{"compound": "ordered Sn₀.₂₅Ge₀.₇₅O₂", "space_group": "C2", "system": "point defect In_Ge (site 2 of 2), substitution level 1/6", "method": "SevenNet-l3i5 (machine-learned potential)", "energy of substitution [eV]": 2.81}
{"compound": "Sc4InSnC2", "space_group": "P-6m2", "system": "Nb substituting for Sc (site 1 of 2), 1 in 16", "method": "mBEEF", "remark": "doubtful: it includes the strain energy of another functional's geometry", "energy of substitution [eV]": 0.27}
{"compound": "Hg₃CdSTe₃", "space_group": "R3m", "system": "point defect In_Cd, substitution level 1/4", "method": "r2SCAN", "energy of substitution [eV]": 0.49}
{"compound": "CuAg₂Mg₄", "space_group": "R3̄m", "system": "point defect Sn_Mg (11-fold site), substitution level 1/16", "method": "SevenNet-l3i5 (machine-learned potential)", "energy of substitution [eV]": -0.17}
{"compound": "CdHg2Zn5S8", "space_group": "P3m1", "system": "Sb substituting for S (site 5 of 8), 1 in 24", "method": "MS-B86bl", "remark": "doubtful: it includes the strain energy of another functional's geometry", "energy of substitution [eV]": 2.66}
{"compound": "molybdenum hemicarbide (Mo₂C)", "space_group": "P3̄1m", "system": "point defect Cu_Mo, substitution level 1/18", "method": "optB88-vdW", "remark": "doubtful: it includes the strain energy of another functional's geometry", "energy of substitution [eV]": 1.31}
{"compound": "Sc2In2GaN5", "space_group": "Immm", "system": "Ti substituting for Sc, 1 in 6", "method": "PBEsol", "energy of substitution [eV]": 1.14}
{"compound": "ZnCdSeTe", "space_group": "Pmn2₁", "system": "point defect Ga_Zn, substitution level 1/8", "method": "r2SCAN+D3(BJ)-ATM", "energy of substitution [eV]": 1.32}
{"compound": "BaH₅O₃Br", "space_group": "P4/nmm", "system": "point defect F_O (1-fold site), substitution level 1/12", "method": "SevenNet-l3i5+D3(BJ) (machine-learned potential)", "energy of substitution [eV]": -0.21}
{"compound": "gamma-molybdenum monocarbide", "space_group": "P6̄m2", "system": "point defect Bi_Mo, substitution level 1/18", "method": "HSE06", "energy of substitution [eV]": 7.97}
{"compound": "CoTiSi", "space_group": "P6̄2m", "system": "point defect Li_Co, substitution level 1/9", "method": "HSE06", "energy of substitution [eV]": 0.77}
{"compound": "V6RhPt", "space_group": "Pm-3", "system": "Co substituting for Rh, 1 in 4", "method": "LDA", "remark": "doubtful: it includes the strain energy of another functional's geometry", "energy of substitution [eV]": 0.49}
{"compound": "delafossite AgInO2", "space_group": "R-3m", "system": "Pt substituting for In, 1 in 7", "method": "HSE06", "remark": "doubtful: it includes the strain energy of another functional's geometry", "energy of substitution [eV]": 3.79}
{"compound": "discandium trisulfide (Sc₂S₃)", "space_group": "Fddd", "system": "point defect In_Sc (site 2 of 2), substitution level 1/16", "method": "r2SCAN", "energy of substitution [eV]": 4.07}
{"compound": "VCoO₄", "space_group": "C2/m", "system": "point defect Ti_V, substitution level 1/6", "method": "r2SCAN", "energy of substitution [eV]": -0.46}
{"compound": "Bi2O2Te", "space_group": "I4/mmm", "system": "Ge substituting for Te, 1 in 5", "method": "PET-MAD-S 1.6 (machine-learned potential)", "energy of substitution [eV]": 2.45}
{"compound": "Pd₃Ge₄", "space_group": "R3̄m", "system": "point defect Cd_Pd (next to 7 Ge and 1 Pd), substitution level 1/12", "method": "vdW-DF-cx", "remark": "doubtful: it includes the strain energy of another functional's geometry", "energy of substitution [eV]": 1.55}
{"compound": "B20 cobalt monosilicide", "system": "point defect Sb_Co, substitution level 1/16", "method": "PBEsol", "energy of substitution [eV]": 6.66}
{"compound": "GaFe", "space_group": "R3̄m", "system": "point defect Ru_Fe (site 1 of 3), substitution level 1/13", "method": "PBEsol", "energy of substitution [eV]": 0.68}
{"compound": "ordered Ge₀.₃₇₅Si₀.₆₂₅", "space_group": "I4̄2m", "system": "point defect P_Ge (site 1 of 2), substitution level 1/12", "method": "PBEsol", "energy of substitution [eV]": 0.21}
{"compound": "Al₃In₂P₃Sb₂", "space_group": "R3m", "system": "point defect Mg_In (next to 1 P and 3 Sb), substitution level 1/8", "method": "PBEsol", "energy of substitution [eV]": -0.72}
{"compound": "CrB-type nickel monoboride", "system": "point defect Ga_Ni, substitution level 1/12", "method": "HSE06", "remark": "doubtful: it includes the strain energy of another functional's geometry", "energy of substitution [eV]": 2.65}
{"compound": "Si₂CGe", "space_group": "Pmm2", "system": "point defect B_Si (site 6 of 6), substitution level 1/24", "method": "r2SCAN+rVV10", "energy of substitution [eV]": -0.80}
{"compound": "TaHfN₂", "space_group": "P3̄m1", "system": "point defect Ti_Hf, substitution level 1/9", "method": "AM05", "remark": "doubtful: it includes the strain energy of another functional's geometry", "energy of substitution [eV]": -0.32}